Relaxed structures from a DFT study of the reaction Sn-O + H2O → Sn-OH + H-O of one molecule with one Sn-O bond in amorphous ZnSnO3

They can include metastable forms, forms that only their symmetry keeps from distorting, and reference structures, such as a clean host or a free molecule. Many lattices were held, and may come from another functional. Learned potentials proposed many of the starting structures, and made any amorphous part.

A cell of the film with the gas or its products, at a minimum along the reaction's path (2 H, 64 O, 21 Sn and 21 Zn atoms), relaxed in r2SCAN+rVV10:
108
Lattice="10.8357 0.1535 0.0463 0.1577 10.8303 0.1235 0.0515 0.1211 10.7823" pbc="T T T"
Sn 0.848 4.36 0.128
O 1.063 6.311 0.139
Zn 6.072 5.149 0.184
Sn 9.014 2.762 0.293
O 5.35 1.037 0.423
O 1.434 8.887 0.517
Sn 3.911 2.477 0.667
O 9.185 6.705 0.68
O 4.225 9.375 0.709
O 7.417 10.222 0.658
O 2.665 4.13 0.977
Zn 7.803 8.138 0.958
O 7.636 4.207 1.09
Zn 3.884 7.511 1.131
O 9.659 9.08 1.081
O 0.055 2.904 1.271
Zn 2.317 10.467 1.321
Sn 0.16 7.475 1.553
O 5.047 6.027 1.813
Sn 5.694 10.139 1.768
Sn 9.221 10.879 1.814
O 8.16 1.813 1.857
O 2.663 1.514 2.2
Zn 8.801 5.393 2.158
O 4.794 3.268 2.338
O 2.559 6.872 2.417
O 6.461 8.361 2.41
Zn 6.748 3.083 2.484
Sn 3.495 4.91 2.672
O 10.636 5.899 2.683
O 10.755 0.567 2.812
Sn 0.826 2.261 3.049
O 3.027 9.84 3.055
O 5.332 0.23 3.37
O 0.344 8.395 3.369
O 7.48 5.526 3.548
O 1.928 3.997 3.556
Sn 5.881 6.752 3.564
O 8.549 10.229 3.611
Sn 3.42 0.668 3.991
Sn 2.302 8.195 4.012
O 10.239 3.556 4.091
Zn 7.039 0.488 4.428
O 7.009 2.442 4.351
O 4.587 5.222 4.385
O 4.33 7.955 4.427
Sn 0.463 5.12 4.503
Sn 10.367 10.152 4.582
O 1.68 1.473 4.697
Zn 8.782 2.748 4.989
Zn 5.532 3.591 5.032
O 1.96 6.44 4.973
O 1.459 9.826 5.144
O 4.22 2.13 5.271
O 6.729 7.4 5.317
Zn 8.081 5.899 5.387
O 9.627 0.97 5.525
O 9.919 6.286 5.623
Sn 5.368 8.797 5.924
O 3.912 10.257 5.97
Zn 2.403 2.662 6.069
Zn 3.103 5.43 6.124
O 9.572 9.137 6.131
O 1.298 4.21 6.248
O 6.631 10.323 6.171
O 6.798 4.608 6.259
O 1.394 8.115 6.817
Zn 4.673 0.982 6.852
O 8.637 2.887 6.978
Sn 2.057 10.164 7.043
Zn 5.79 5.979 7.231
H 1.959 7.38 7.166
Sn 10.291 7.632 7.212
O 4.324 4.646 7.309
Zn 7.96 9.436 7.283
O 2.655 1.207 7.447
Sn 9.637 1.21 7.521
O 5.05 7.69 7.514
Zn 0.123 4.023 7.81
O 5.875 1.803 8.046
Sn 6.996 3.44 7.964
O 8.369 7.671 8.018
O 0.399 10.594 8.055
H 1.368 5.82 8.228
O 2.23 6.282 8.218
O 10.294 5.908 8.267
O 10.686 2.469 8.612
O 8.504 10.8 8.605
O 2.868 9.385 8.702
O 7.109 5.178 8.887
Zn 1.648 1.858 9.033
Zn 3.597 4.897 9.113
O 5.701 10.047 9.054
O 10.843 8.318 9.161
O 1.82 3.878 9.257
Zn 5.454 8.079 9.392
Sn 6.745 0.655 9.614
O 7.731 2.429 9.648
Sn 8.683 6.32 9.555
Sn 1.979 7.823 9.636
Zn 3.971 10.559 9.771
Zn 10.452 10.056 9.935
O 3.837 7.057 10.072
O 4.905 3.905 10.192
O 9.81 4.532 10.223
O 2.768 1.172 10.437
O 6.867 7.168 10.409
O 9.872 0.928 10.757

A cell of the film after the reaction (2 H, 64 O, 21 Sn and 21 Zn atoms), relaxed in r2SCAN+rVV10:
108
Lattice="10.8357 0.1535 0.0463 0.1577 10.8303 0.1235 0.0515 0.1211 10.7823" pbc="T T T"
Sn 9.003 2.763 0.235
Sn 0.902 4.365 0.223
Zn 6.073 5.146 0.185
O 1.392 8.883 0.363
O 5.289 1.002 0.471
Sn 3.891 2.457 0.729
O 9.234 6.744 0.712
O 7.418 10.27 0.697
O 4.165 9.354 0.805
Zn 7.849 8.202 0.912
Zn 3.765 7.458 1.025
O 2.707 4.156 1.056
O 7.683 4.255 1.056
O 9.674 9.125 1.119
Zn 2.285 10.413 1.294
O 0.053 2.932 1.351
Sn 0.228 7.499 1.485
O 5.034 6.063 1.809
Sn 5.686 10.127 1.786
Sn 9.216 10.927 1.847
O 8.179 1.872 1.867
Zn 8.937 5.373 2.124
O 2.665 1.613 2.266
O 4.845 3.303 2.365
O 2.54 6.856 2.429
O 6.541 8.395 2.381
Zn 6.811 3.182 2.516
O 10.79 5.882 2.643
Sn 3.567 4.909 2.743
O 10.744 0.596 2.877
Sn 0.797 2.288 3.132
O 2.894 9.948 3.099
O 0.366 8.431 3.328
O 5.32 0.188 3.411
O 7.525 5.574 3.423
Sn 5.956 6.823 3.509
O 2.025 4.011 3.698
O 8.54 10.297 3.662
Sn 3.435 0.744 4
Sn 2.321 8.23 3.961
O 10.27 3.644 4.204
O 4.388 8.049 4.299
Zn 7.023 0.587 4.44
O 7.022 2.534 4.376
O 4.681 5.33 4.465
Sn 0.612 5.192 4.586
Sn 10.355 10.171 4.622
O 1.664 1.434 4.761
Zn 8.796 2.804 5.12
Zn 5.6 3.677 5.202
Zn 8.26 5.885 5.165
O 2.106 6.594 5.158
O 6.829 7.528 5.235
O 4.212 2.186 5.271
O 1.38 9.612 5.315
O 10.02 6.478 5.486
O 9.74 1.019 5.594
Sn 5.372 8.867 5.838
O 3.879 10.293 5.97
Zn 2.388 2.772 6.053
O 7.062 4.792 6.228
O 9.521 9.21 6.204
O 6.591 10.398 6.186
Zn 3.927 5.898 6.321
O 1.241 4.269 6.361
H 1.734 7.327 6.411
Zn 4.602 1.045 6.865
O 8.262 2.637 7.017
Sn 2.027 10.278 7.071
Zn 6.698 6.414 7.245
Sn 10.151 7.631 7.223
O 1.326 7.884 7.165
O 4.775 4.213 7.272
O 5.027 7.493 7.281
Zn 7.885 9.503 7.318
O 2.581 1.295 7.466
H 1.967 5.411 7.455
Sn 9.53 1.187 7.595
O 8.145 7.638 7.944
Sn 6.688 3.492 7.973
Zn 0.128 4.07 7.956
O 2.655 5.926 7.956
O 10.01 5.848 8.133
O 5.717 1.722 8.192
O 0.387 10.621 8.17
O 10.555 2.496 8.638
O 2.852 9.373 8.637
O 8.462 10.742 8.693
Zn 3.649 4.502 8.929
O 7.117 5.173 8.954
Zn 1.505 1.768 9.108
O 5.686 9.941 9.126
O 10.641 8.211 9.187
O 1.796 3.773 9.336
Sn 1.926 7.65 9.27
Zn 5.409 7.997 9.312
Sn 6.695 0.642 9.645
Sn 8.702 6.293 9.632
O 7.633 2.443 9.68
Zn 3.932 10.467 9.823
O 3.778 7.128 9.959
Zn 10.566 10.005 10.039
O 4.909 3.85 10.222
O 9.884 4.562 10.269
O 6.888 7.195 10.405
O 2.716 1.115 10.485
O 9.902 0.957 10.788
O 1.166 6.43 10.791

A cell of the film after the gas was taken out (63 O, 21 Sn and 21 Zn atoms), relaxed in r2SCAN+rVV10:
105
Lattice="10.8357 0.1535 0.0463 0.1577 10.8303 0.1235 0.0515 0.1211 10.7823" pbc="T T T"
Zn 6.093 5.016 0.218
Sn 9.097 2.754 0.335
Sn 0.843 4.434 0.307
O 5.244 0.97 0.393
O 1.457 8.893 0.446
O 4.388 9.128 0.501
O 7.412 10.292 0.643
Sn 3.871 2.454 0.715
O 9.11 6.724 0.659
Zn 3.797 7.321 0.885
Zn 7.795 8.202 0.926
O 2.695 4.176 1.048
O 7.658 4.159 1.138
O 9.645 9.09 1.064
O 0.166 2.823 1.338
Zn 1.981 10.562 1.406
Sn 0.165 7.506 1.456
O 5.094 6.004 1.724
Sn 5.634 10.066 1.7
Sn 9.258 10.866 1.836
O 8.273 1.814 1.934
Zn 8.822 5.409 2.123
O 2.687 1.575 2.287
O 4.829 3.235 2.355
O 2.632 6.812 2.358
O 6.547 8.404 2.43
Zn 6.782 3.036 2.489
O 10.756 5.823 2.521
O 0.079 0.323 2.744
Sn 3.566 4.896 2.739
O 3.018 9.902 2.996
Sn 0.876 2.224 3.153
O 5.392 0.214 3.299
O 0.425 8.402 3.283
Sn 5.953 6.769 3.487
O 7.573 5.563 3.565
O 8.659 10.209 3.644
O 2.014 3.945 3.674
Sn 2.396 8.171 3.905
Sn 3.535 0.716 3.976
O 10.281 3.545 4.083
O 4.753 5.27 4.337
O 4.398 8.03 4.328
Zn 7.099 0.465 4.371
O 7.047 2.428 4.355
Sn 0.486 5.128 4.464
Sn 10.476 10.072 4.611
O 1.746 1.328 4.827
O 1.923 6.498 4.903
Zn 8.823 2.731 4.955
Zn 5.614 3.623 5.008
O 4.282 2.201 5.253
O 6.714 7.402 5.292
O 1.486 9.407 5.405
O 9.736 0.958 5.483
Zn 8.054 5.942 5.462
O 9.92 6.301 5.53
Sn 5.404 8.842 5.873
O 3.986 10.373 5.917
Zn 2.534 2.865 6.04
O 9.679 9.075 6.146
O 6.69 10.349 6.13
O 1.2 4.24 6.27
O 6.721 4.66 6.372
Zn 2.536 5.815 6.609
Zn 4.788 1.043 6.859
O 8.637 2.89 6.928
Zn 5.438 5.976 6.957
Sn 2.157 10.468 6.976
Sn 10.293 7.502 7.222
Zn 8.046 9.477 7.229
O 3.95 4.807 7.321
O 4.969 7.746 7.435
Sn 9.706 1.279 7.48
O 2.773 1.405 7.497
O 1.463 7.105 7.557
O 8.259 7.692 7.886
O 5.936 1.928 8.047
Sn 7.117 3.518 8.039
Zn 0.223 4.183 7.987
O 0.437 10.613 7.956
O 9.869 5.783 8.189
O 10.741 2.519 8.596
O 2.809 9.46 8.584
O 8.543 10.858 8.579
O 5.597 10.199 8.921
Zn 1.704 2.012 9.076
O 7.041 5.145 9.119
Zn 3.599 4.945 9.234
O 10.587 8.383 9.156
O 1.801 4.052 9.343
Zn 5.388 8.178 9.292
Sn 1.79 7.896 9.407
Sn 8.523 6.472 9.524
Sn 6.713 0.694 9.583
O 7.788 2.419 9.701
O 3.6 6.949 9.783
Zn 10.25 10.134 9.826
Zn 3.865 10.545 9.831
O 4.862 3.822 10.213
O 9.885 4.534 10.347
O 6.801 7.359 10.346
O 2.652 1.163 10.529
O 9.942 0.926 10.791
O 1.062 6.498 10.787

A cell of the film with the gas or its products, at a minimum along the reaction's path (2 H, 64 O, 21 Sn and 21 Zn atoms), relaxed in r2SCAN+rVV10:
108
Lattice="10.8357 0.1535 0.0463 0.1577 10.8303 0.1235 0.0515 0.1211 10.7823" pbc="T T T"
Sn 9.225 2.824 0.141
Zn 6.078 5.156 0.089
O 1.244 6.434 0.159
Sn 0.967 4.495 0.295
O 5.475 1.142 0.421
O 1.509 9.011 0.429
O 9.279 6.819 0.627
O 7.534 10.327 0.583
Sn 3.973 2.508 0.655
Zn 7.929 8.276 0.837
O 7.765 4.284 0.89
O 4.225 9.544 0.855
O 2.789 4.183 1.046
Zn 3.987 7.609 1.108
O 9.747 9.178 1.117
O 0.234 2.873 1.246
Zn 2.417 10.505 1.343
Sn 0.233 7.558 1.474
Sn 9.148 0.161 1.663
O 8.331 1.953 1.748
O 5.113 6.058 1.711
Sn 5.839 10.235 1.704
Zn 8.903 5.433 2.018
O 2.783 1.545 2.24
O 4.924 3.32 2.32
O 6.591 8.437 2.294
Zn 6.924 3.24 2.358
O 2.687 6.89 2.39
O 10.82 5.799 2.469
Sn 3.608 4.957 2.715
O 10.847 0.537 2.852
Sn 0.953 2.193 3.066
O 2.838 9.93 3.186
O 7.459 5.401 3.312
O 5.385 0.18 3.353
Sn 6.015 6.829 3.387
O 0.383 8.36 3.35
O 2.085 3.929 3.645
O 8.584 10.345 3.551
Sn 3.524 0.68 4.008
O 10.311 3.46 3.954
Sn 2.371 8.161 3.958
O 7.139 2.471 4.221
O 4.803 5.319 4.337
O 4.429 8.03 4.271
Zn 7.06 0.532 4.39
Sn 0.48 5.03 4.367
Sn 10.385 10.112 4.552
O 1.768 1.375 4.829
Zn 5.573 3.503 4.792
Zn 8.912 2.642 4.921
O 1.903 6.441 4.875
O 9.612 6.05 5.116
O 4.341 2.106 5.213
Zn 7.798 5.46 5.218
O 6.839 7.379 5.164
O 1.375 9.435 5.452
O 9.736 0.918 5.564
Sn 5.449 8.783 5.822
O 9.346 9.049 5.891
O 3.96 10.305 5.93
Zn 2.621 2.988 6.067
O 6.614 10.377 6.131
O 1.006 4.228 6.218
O 6.522 4.537 6.293
H 0.945 8.258 6.316
Zn 4.989 5.793 6.47
Zn 2.201 5.852 6.667
Sn 9.643 7.254 6.682
Zn 4.794 1.009 6.825
O 8.601 2.904 6.867
Sn 2.132 10.565 6.945
O 3.728 4.438 6.955
O 0.711 7.546 6.969
O 5.01 7.548 7.282
Zn 7.998 9.594 7.266
O 2.755 1.449 7.486
Sn 9.659 1.315 7.554
Sn 7.054 3.521 7.976
Zn 0.242 4.197 8.048
O 9.742 5.729 7.966
O 8.246 7.82 8.027
O 0.444 10.673 8.018
O 5.894 1.898 8.061
H 10.94 8.475 8.351
O 2.337 6.154 8.481
O 2.807 9.452 8.486
O 8.506 10.906 8.548
O 10.638 2.55 8.72
Zn 3.541 4.673 8.927
O 7.091 5.169 9.002
O 5.735 10.07 9.026
Zn 1.64 1.88 9.124
Zn 5.651 8.003 9.106
O 10.894 8.397 9.329
O 1.795 3.812 9.408
Sn 8.638 6.359 9.549
Sn 2.135 7.803 9.501
Sn 6.766 0.73 9.563
O 7.863 2.452 9.583
Zn 3.967 10.42 9.752
O 4.031 7.452 10.043
O 4.877 3.905 10.091
Zn 10.836 10.192 10.062
O 10.011 4.699 10.245
O 2.856 1.151 10.442
O 6.947 7.269 10.374
O 10.053 0.978 10.756

A cell of the film after the reaction (2 H, 64 O, 21 Sn and 21 Zn atoms), relaxed in r2SCAN+rVV10:
108
Lattice="10.8357 0.1535 0.0463 0.1577 10.8303 0.1235 0.0515 0.1211 10.7823" pbc="T T T"
Zn 5.811 5.203 0.141
O 9.221 6.889 0.334
O 1.451 9.034 0.33
O 5.451 1.132 0.456
Sn 0.901 4.522 0.474
O 7.539 10.295 0.579
Sn 3.894 2.492 0.709
Zn 7.9 8.23 0.813
O 4.203 9.481 0.797
O 7.464 4.464 0.852
Zn 3.798 7.578 0.985
O 2.771 4.27 1.125
O 0.342 2.732 1.273
O 9.723 9.032 1.344
Zn 2.392 10.47 1.324
O 8.414 1.946 1.585
Sn 0.42 7.594 1.57
Sn 5.803 10.185 1.674
Zn 8.845 5.463 1.801
O 4.917 6.143 1.792
Sn 9.31 10.912 1.822
Zn 6.937 3.149 2.172
O 2.775 1.578 2.283
O 4.908 3.31 2.35
O 2.432 7.094 2.286
O 6.593 8.433 2.285
O 10.801 5.792 2.416
Sn 3.596 4.91 2.821
O 10.817 0.513 2.926
Sn 0.921 2.163 3.137
O 2.83 9.974 3.172
O 5.384 0.137 3.335
O 7.631 5.629 3.34
Sn 6.025 6.838 3.379
O 0.363 8.347 3.493
O 8.571 10.328 3.618
O 2.053 3.911 3.704
Sn 3.558 0.713 3.993
O 10.307 3.501 3.997
Sn 2.371 8.215 3.991
O 7.175 2.433 4.076
O 4.405 8.047 4.241
Zn 7.031 0.517 4.392
Sn 0.468 5.06 4.442
O 4.853 5.316 4.356
Sn 10.351 10.069 4.631
Zn 5.688 3.518 4.72
O 2.048 6.377 4.785
O 1.814 1.364 4.891
Zn 8.884 2.647 4.896
O 4.407 2.131 5.205
O 6.786 7.435 5.181
Zn 7.986 5.762 5.253
O 9.824 6.22 5.427
O 1.406 9.479 5.48
O 9.785 0.939 5.577
Sn 5.406 8.794 5.812
O 3.976 10.338 5.922
Zn 2.706 2.996 6.094
O 6.618 10.36 6.147
O 6.702 4.558 6.167
O 9.505 9.069 6.15
O 1.093 4.202 6.266
H 1.185 8.339 6.382
Zn 2.435 5.789 6.569
Zn 5.222 5.782 6.556
Zn 4.854 0.985 6.802
O 8.614 2.878 6.84
Sn 2.154 10.651 6.915
O 3.889 4.439 7.007
O 1.113 7.569 7.018
Sn 9.968 7.378 7.122
O 4.913 7.561 7.266
Zn 7.941 9.497 7.32
O 2.797 1.486 7.538
Sn 9.63 1.31 7.558
Sn 7.05 3.491 7.894
O 8.171 7.706 8.042
O 5.88 1.901 8.065
Zn 0.445 4.307 8.148
O 0.51 10.806 8.064
O 9.788 5.694 8.201
O 2.102 5.869 8.439
O 2.736 9.438 8.452
O 8.47 10.899 8.536
O 10.547 2.583 8.819
O 6.794 5.159 8.844
Zn 3.474 4.577 8.963
O 5.692 10.091 9.022
Zn 5.509 8.024 9.103
Zn 1.609 1.836 9.159
Sn 1.998 7.671 9.223
O 10.701 8.334 9.168
Sn 6.745 0.745 9.583
O 7.86 2.47 9.57
O 1.75 3.712 9.617
Sn 8.33 6.204 9.551
Zn 3.898 10.386 9.727
O 3.853 7.337 9.916
H 10.264 7.84 9.914
Zn 10.973 10.146 9.927
O 4.777 3.853 10.146
O 6.713 7.229 10.396
O 2.822 1.097 10.486
O 9.892 4.641 10.573
Sn 9.507 2.718 10.744
O 10.124 0.777 10.77
O 1.157 6.576 10.818

A cell of the film after the gas was taken out (63 O, 21 Sn and 21 Zn atoms), relaxed in r2SCAN+rVV10:
105
Lattice="10.8357 0.1535 0.0463 0.1577 10.8303 0.1235 0.0515 0.1211 10.7823" pbc="T T T"
Zn 6.137 5.044 0.191
Sn 9.147 2.742 0.28
Sn 0.884 4.445 0.296
O 1.442 8.923 0.347
O 5.369 1.03 0.397
O 9.146 6.733 0.63
O 7.469 10.261 0.604
Sn 3.937 2.476 0.694
O 4.216 9.309 0.661
Zn 3.867 7.378 0.858
Zn 7.842 8.206 0.872
O 2.74 4.187 1.03
O 7.695 4.161 1.099
O 9.691 9.085 1.069
O 0.217 2.805 1.288
Zn 2.345 10.419 1.267
Sn 0.22 7.507 1.439
O 5.099 6.028 1.711
Sn 5.716 10.114 1.669
Sn 9.317 10.868 1.838
O 8.285 1.801 1.86
Zn 8.859 5.397 2.086
O 2.747 1.56 2.24
O 4.873 3.272 2.349
O 2.639 6.856 2.313
Zn 6.828 3.019 2.433
O 6.562 8.407 2.356
O 10.803 5.799 2.467
Sn 3.579 4.93 2.729
O 0.022 0.356 2.826
Sn 0.915 2.196 3.106
O 2.94 9.923 3.077
O 5.408 0.193 3.298
O 0.429 8.384 3.28
Sn 5.996 6.79 3.44
O 7.607 5.58 3.527
O 2.047 3.933 3.649
O 8.654 10.191 3.626
Sn 2.392 8.164 3.914
Sn 3.551 0.719 3.957
O 10.304 3.525 4.025
O 7.109 2.409 4.307
O 4.795 5.294 4.341
O 4.417 8.033 4.279
Zn 7.125 0.454 4.366
Sn 0.492 5.101 4.428
Sn 10.473 10.07 4.613
O 1.777 1.339 4.813
Zn 5.671 3.593 4.899
O 1.963 6.449 4.857
Zn 8.88 2.699 4.953
O 4.317 2.212 5.209
O 6.741 7.413 5.249
Zn 8.072 5.94 5.441
O 1.47 9.374 5.432
O 9.737 0.935 5.521
O 9.942 6.303 5.492
Sn 5.415 8.849 5.826
O 4.006 10.382 5.895
Zn 2.579 2.896 6.023
O 9.66 9.057 6.128
O 6.697 10.346 6.13
O 1.175 4.212 6.24
O 6.726 4.635 6.319
Zn 2.49 5.775 6.6
Zn 5.304 5.913 6.644
Zn 4.815 1.079 6.798
O 8.68 2.907 6.92
Sn 2.171 10.494 6.941
Sn 10.305 7.503 7.2
Zn 8.052 9.467 7.236
O 3.908 4.727 7.26
O 4.938 7.671 7.321
Sn 9.719 1.28 7.513
O 2.807 1.42 7.469
O 1.485 7.102 7.516
O 8.269 7.683 7.901
O 5.963 1.888 8.033
Sn 7.121 3.513 7.998
Zn 0.227 4.159 7.973
O 0.478 10.634 7.964
O 9.899 5.775 8.148
O 2.853 9.455 8.523
O 10.758 2.515 8.646
O 8.569 10.842 8.56
O 5.701 10.081 8.989
Zn 1.749 2.022 9.065
O 7.103 5.113 9.101
Zn 5.491 8.025 9.137
O 10.629 8.378 9.113
Zn 3.639 4.944 9.189
O 1.834 4.064 9.322
Sn 1.835 7.89 9.356
Sn 8.569 6.43 9.512
Sn 6.78 0.674 9.564
O 7.844 2.409 9.643
Zn 3.956 10.529 9.718
O 3.667 6.976 9.759
Zn 10.402 10.114 9.869
O 4.907 3.852 10.185
O 9.92 4.558 10.337
O 6.803 7.296 10.348
O 2.791 1.17 10.454
O 9.976 0.912 10.776
O 1.115 6.508 10.756

A cell of the film after the reaction (2 H, 64 O, 21 Sn and 21 Zn atoms), relaxed in r2SCAN+rVV10:
108
Lattice="10.8357 0.1535 0.0463 0.1577 10.8303 0.1235 0.0515 0.1211 10.7823" pbc="T T T"
Zn 6.065 5.056 0.168
O 1.452 9.014 0.329
Sn 0.881 4.582 0.382
O 7.422 10.336 0.402
O 5.425 1.224 0.459
O 9.144 6.865 0.572
O 4.29 9.323 0.564
Sn 3.886 2.535 0.731
Zn 3.882 7.456 0.84
Zn 7.788 8.283 0.754
O 7.631 4.213 0.957
O 2.743 4.28 1.054
O 9.674 9.148 1.056
O 0.307 2.813 1.194
Sn 0.22 7.594 1.421
Zn 2.051 10.581 1.401
Sn 5.727 10.21 1.567
O 8.414 1.897 1.663
O 5.076 6.117 1.725
Sn 9.35 10.932 1.796
Zn 8.834 5.421 1.901
Zn 6.852 2.961 2.201
O 2.746 1.646 2.277
O 2.633 6.936 2.284
O 6.601 8.537 2.309
O 4.88 3.351 2.361
O 10.847 5.822 2.379
O 0.134 0.356 2.714
Sn 3.589 5.025 2.733
Sn 0.91 2.24 3.063
O 2.962 9.987 3.059
O 5.39 0.328 3.17
O 0.464 8.425 3.287
O 7.673 5.774 3.368
Sn 6.031 6.919 3.4
O 8.729 10.288 3.587
O 2.068 3.97 3.667
Sn 3.593 0.773 3.941
Sn 2.454 8.221 3.902
O 10.326 3.57 3.952
O 7.179 2.342 4.092
Zn 7.049 0.391 4.317
O 4.847 5.309 4.303
O 4.478 8.144 4.26
Sn 0.505 5.171 4.399
Zn 5.703 3.47 4.623
Sn 10.494 10.062 4.627
O 1.776 1.325 4.789
Zn 8.906 2.635 4.815
O 2.019 6.486 4.817
O 4.263 2.279 5.198
Zn 8.13 5.924 5.27
O 6.707 7.283 5.317
O 9.959 6.389 5.419
O 9.86 0.958 5.503
O 1.54 9.428 5.457
Zn 2.43 2.999 5.748
O 6.68 10.162 5.887
O 6.854 4.559 6.032
Sn 5.386 8.613 6.046
O 4.057 10.434 5.965
O 1.139 4.31 6.204
O 9.691 9.083 6.168
H 4.613 0.136 6.27
Zn 5.272 5.59 6.325
Zn 2.663 5.897 6.566
O 8.93 3.026 6.754
Sn 2.157 10.643 6.936
O 4.345 7.115 6.984
O 3.885 4.406 7.239
Sn 10.257 7.461 7.219
Zn 7.945 9.469 7.242
Zn 4.366 2.453 7.376
Sn 9.69 1.329 7.503
O 2.6 1.636 7.488
O 1.384 6.846 7.616
O 6.159 2.194 7.759
Sn 7.398 3.713 7.787
Zn 0.284 4.232 7.95
O 9.702 5.637 8.047
O 8.393 7.751 8.039
O 5.977 8.891 7.977
O 0.531 10.835 8.053
O 2.84 9.454 8.435
H 5.598 9.869 8.369
O 8.438 10.982 8.46
O 10.553 2.631 8.827
O 5.25 10.956 8.847
O 6.94 5.246 8.88
Zn 5.374 7.391 8.964
O 10.722 8.473 9.029
Zn 1.566 2.05 9.176
Zn 3.542 4.9 9.152
Sn 1.845 7.894 9.292
O 1.747 4.108 9.373
Sn 6.698 0.972 9.469
O 7.905 2.583 9.527
Sn 8.513 6.381 9.53
O 3.623 6.897 9.751
Zn 3.697 10.525 9.834
Zn 10.47 10.115 9.873
O 4.83 3.856 10.158
O 6.728 7.168 10.393
O 2.66 1.247 10.547
O 9.899 4.729 10.459
O 10.103 0.884 10.735
O 1.121 6.615 10.74
Sn 9.397 2.844 10.827
